With r2SCAN, we obtain for tetragonal intermetallic Ni3Pd2Cu in P4/mmm (remark: the magnetic order is undecided) a net magnetic moment of 0.42 μB per atom.
Calculations on tetragonal indium germanide In5Ge3 in P-4m2 with r2SCAN yield a net magnetic moment of 0.00 μB per atom.
Calculations on AgCd2AlTe4 in I-42m with r2SCAN+rVV10 yield a net magnetic moment of 0.00 μB per atom.
With r2SCAN, we obtain for CaPtGa2O5 in P21/m a net magnetic moment of 0.00 μB per atom.
Calculations on L12 Ni3Ge in Pm-3m with r2SCAN yield a net magnetic moment of 0.00 μB per atom.
With r2SCAN, we obtain for BiGaO4 in I41md a net magnetic moment of 0.00 μB per atom.
With r2SCAN, we obtain for GaCr2VN2 in P-6m2 a net magnetic moment of 0.00 μB per atom.
Calculations on orthorhombic GaSc2FeCoO7 in Pmma with r2SCAN+U yield a net magnetic moment of 0.00 μB per atom.
With r2SCAN+U+rVV10, we obtain for tetragonal lithium tin fluoride Li2SnF6 in P42/mnm a net magnetic moment of 0.00 μB per atom.
Calculations on CuIn3Si2 in P2/m with r2SCAN yield a net magnetic moment of 0.00 μB per atom.
Calculations on Pd9Te in P4/nmm with r2SCAN (remark: the magnetic order is undecided) yield a net magnetic moment of 0.00 μB per atom.
Calculations on monoclinic ZrP2S6 in C2/m with r2SCAN+rVV10 yield a net magnetic moment of 0.00 μB per atom.
Calculations on triclinic Y4B3C4 in P-1 with r2SCAN+rVV10 yield a net magnetic moment of 0.00 μB per atom.
Calculations on monoclinic intermetallic Fe7Al8 in C2/m with r2SCAN (remark: the magnetic order is undecided) yield a net magnetic moment of 0.94 μB per atom.
With r2SCAN+rVV10, we obtain for triclinic TaBF8 in P-1 a net magnetic moment of 0.00 μB per atom.
With r2SCAN, we obtain for tetragonal tantalum nitride Ta2N in I41/amd a net magnetic moment of 0.00 μB per atom.
Calculations on hexagonal nickel tin telluride Ni3SnTe4 in P63/mmc with r2SCAN+rVV10 yield a net magnetic moment of 0.00 μB per atom.
With r2SCAN, we obtain for trigonal AgNaSiF6 in P321 a net magnetic moment of 0.00 μB per atom.
Calculations on Mn4AsPo3 in P-6m2 with r2SCAN yield a net magnetic moment of 0.00 μB per atom.
With r2SCAN, we obtain for rhombohedral copper molybdenum oxide Cu3MoO6 in R3c a net magnetic moment of 0.10 μB per atom.
Calculations on tetragonal gold gallium telluride AuGaTe2 in I-42m with r2SCANh yield a net magnetic moment of 0.00 μB per atom.
Calculations on GaAlO3 in Pna21 with r2SCANh yield a net magnetic moment of 0.00 μB per atom.
With r2SCAN, we obtain for monoclinic yttrium titanium nitride Y2TiN2 in Cm a net magnetic moment of 0.00 μB per atom.
With PBEsol, we obtain for orthorhombic yttrium manganese aluminum carbide YMn2AlC in Cmcm a net magnetic moment of 0.00 μB per atom.
Calculations on Ta2Ir5Si in I4/mmm with r2SCAN yield a net magnetic moment of 0.00 μB per atom.
With r2SCAN, we obtain for La2Ge2VN5 in P-1 a net magnetic moment of 0.00 μB per atom.
Calculations on triclinic Cs2MoO5 in P1 with r2SCAN yield a net magnetic moment of 0.00 μB per atom.
With r2SCAN, we obtain for orthorhombic SnIr5RhScB in Imm2 a net magnetic moment of 0.00 μB per atom.
Calculations on MnFeO2(OH) in C2/c with r2SCAN+U+rVV10 yield a net magnetic moment of 0.42 μB per atom.
Calculations on orthorhombic cobalt gallium antimonide CoGaSb2 in Cmce with r2SCAN+rVV10 yield a net magnetic moment of 0.00 μB per atom.
Calculations on CBi2 in Fmmm with r2SCAN+rVV10 yield a net magnetic moment of 0.00 μB per atom.
Calculations on trigonal intermetallic Fe2PdSn in P3m1 with r2SCAN (remark: the magnetic order is undecided) yield a net magnetic moment of 1.35 μB per atom.